| Crystal | Case | Functional | Remark | Result |
|---|---|---|---|---|
| hydroxylated (101) surface of α-cristobalite SiO2, 4.9 OH nm⁻², all single silanols | reaction O-VO(OiPr)2* + H2O → O-V(OH)2(OiPr)2* (addition across a double bond; following O-H* + VO(OiPr)3 → O-VO(OiPr)2* + iPrOH; the grafted V is bonded to one O of the surface), 1.63 nm² supercell | ωB97M-V//r2SCAN+rVV10 | not checked against measurements; a higher saddle may lie on the way | E_a from the adsorbed state 1.43 eV; E_TS relative to separated reactants 0.77 eV; reverse reaction barrier 0.22 eV |
| β-Si3N4(0001) (NH2: 6.0/nm², NH: 6.0/nm²) | reaction N-SiHCl2* + NH2 → N-SiCl2* + NH3 (hydrogen abstraction by a radical; following N-H* + SiHCl3 → N-SiHCl2* + HCl; the grafted Si is bonded to one NH of the surface), cell area 1.50 nm² | HSE06-D3(BJ)//r2SCAN+rVV10 with a ωB97M-V cluster correction | not checked against measurements | activation energy E_a measured from the adsorbed state 0.24 eV; TS energy relative to isolated reactants 0.01 eV; reverse activation barrier E_a,r with respect to the adsorbed products 1.04 eV; overall energy barrier including desorption (largest rise from any state to a subsequent one) 0.24 eV |
| Si0.5Ge0.5(100)-2×1 with one H saturating the dangling bond of each dimer atom | etch step (*Si)SiH3 → *SiH + SiH2(g) (SiH2 leaving; once the site has reacted with 2 H2), at the Si initially bonded to H at 1.48, 1.48 and 1.49 Å and to Si at 2.35 Å, breaking its 1.48 Å and 2.35 Å bonds, 1.22 nm² cell | rev-vdW-DF2//r2SCAN+rVV10 | r2SCAN+rVV10 missed its lab check on barriers; one random arrangement of the alloy; the products lie above the transition state; the saddle covers only part of the step | activation barrier 1.59 eV; overall energy barrier (largest increase from any state to a subsequent one, including desorption) 2.56 eV |
| otherwise uncovered (11-20) surface of InN | reaction H2(g) + CH3* → H* + CH4(g) (exchange with a surface group; the molecule's H atom bonds to the surface group's C atom, and the rest of the molecule stays on the surface) at a surface In atom, H adsorbed on a neighbouring N atom, 1.40 nm² slab cell | r2SCAN+rVV10 | not checked against measurements | E_a from the adsorbed state 1.17 eV; E_TS relative to separated reactants 1.03 eV; E_b,rev referenced to the adsorbed products 1.32 eV; overall energy barrier including desorption (largest rise from any state to a later one) 1.17 eV |
| Ge(001)-(2×1):Cl surface, apart from the reacting sites | reaction Si3H8(g) → SiH(SiH3)2* + H* (dissociative adsorption) at the two atoms of one dimer (bare Ge and bare Ge), 2.56 nm² supercell | r2SCAN+rVV10 | this method missed its lab check on barriers | E_a from the adsorbed state 0.58 eV; E_TS relative to separated reactants -0.32 eV; reverse reaction barrier 1.56 eV; overall reaction barrier, maximum energy rise from any state to a subsequent state 0.58 eV |
| Si(001)-(2×1):H | reaction GeH3SiH3(g) + H* → SiH3* + GeH4(g) (exchange with a surface group; the molecule's Si atom gives one of its own H atoms to the leaving group, and takes the surface's) at a surface Si atom, cell area 2.36 nm² | HSE06-D3(BJ)//r2SCAN+rVV10 with a CCSD(T) cluster correction | not checked against measurements; a lower path may exist | activation energy E_a measured from the adsorbed state 2.27 eV; TS energy relative to isolated reactants 1.77 eV; reverse activation barrier E_a,r with respect to the adsorbed products 2.18 eV; overall energy barrier including desorption (largest rise from any state to a subsequent one) 2.27 eV |
| amorphous HfO2 slab with an areal density of 6.7 OH per nm² | etch step *Hf + *OH + HF(g) + NH3(g) → *Hf-F + H2O(g) + NH3(g) (HF turning OH into H2O, with NH3 as the proton's relay), 1.19 nm² supercell | ωB97M-V//r2SCAN+rVV10 | not checked against measurements; a higher saddle may lie on the way; one patch of a glass that a learned potential made; the saddle covers only a later part of the step | E_a from the initial state of the path 0.04 eV; transition state energy with respect to the separated reactants -1.33 eV |
| 5-coordinated surface site of GaF3 (01-12) | ligand transfer F* + NbCl5 → Cl* + NbFCl4, which hands Cl to a top Ga atom (originally bonded to 5 F), 2.01 nm² supercell | rev-vdW-DF2//r2SCAN+rVV10 | r2SCAN+rVV10 missed its lab check on barriers; a lower path may exist; no saddle was found; the ligand ends on another atom | E_a from the adsorbed state 0.98 eV |
| Al2O3(0001) (α phase, bare surface) | etch step Cl2(g) → Cl (on 1 Al) + Cl (on 1 O), with the surface's O-Al formed (Cl2 breaking its Cl-Cl bond), 1.37 nm² supercell | ωB97M-V//r2SCAN+rVV10 | not checked against measurements | E_a from the adsorbed state 0.43 eV; transition state energy with respect to the separated reactants 0.06 eV; E_a,rev 0.97 eV |
| F-covered Nb(110) (3.3 F atoms per nm² on the terrace) | etch step *NbF + *F → NbF2(g) (the Nb is an adatom, and takes F from the terrace), 1.23 nm² supercell | RPBE//r2SCAN+rVV10 | not checked against measurements; a higher saddle may lie on the way | activation energy E_a 0.33 eV; reverse barrier height referenced to the adsorbed products 0.82 eV |